First-principles data

[rVV10] Ti2Ir2Co2CdGa (P-4m2): mean density of states in a window of roughly ±0.2 eV centred on EF = 0.439 states/eV per atom
[HSE06+D3(BJ)] C2H6Hg2O6S2 (C2/c), at 6 GPa: calculated band gap = 4.16 eV
[rev-vdW-DF2] GaGeTe3 (P-31m): E_f = -0.10 eV per atom
[PET-OMAD-S (machine-learned potential)] YSc2As3 (I4/mmm), on the lattice of YSc2Sb3: elastic stiffness c44 = 35.98 GPa, Poisson's ratio (Hill) = 0.156, isotropic aggregate VP = 4.279 km s⁻¹, transverse elastic wave velocity in the polycrystal = 2.732 km s⁻¹, θD from the mean sound velocity = 302.0 K
[r²SCAN] TaMnNi5Rh (Pmmm), -0.8% uniaxial strain along [010]: volume per atom = 12.1 Å³/atom
[MS-PBEl] CoPt3 (Pm-3m), -0.5% uniaxial strain along [001]: mean density of states in a window of roughly ±0.2 eV centred on EF = 1.359 states/eV per atom, Fermi velocity averaged over the Fermi surface = 3.281 10⁵ m/s, electron spin polarization in an energy window around EF = -49.07 %, maximum site-projected spin moment = 2.183 Bohr magnetons [expt.: unstrained CoPt3 (Cu3Au type, Pm-3m): ordered moment = 1.64 μB (for Co, atomically ordered)]
[PET-OMAD-S (machine-learned potential)] Mg5Sc3 (Cmmm) (remark: without LO-TO splitting): maximum zone-center phonon frequency (no LO-TO splitting) = 259 cm^-1
[r²SCAN] In2BSbAs2 (Imm2), +0.5% uniaxial strain along [100]: volume per atom = 25.0 Å³/atom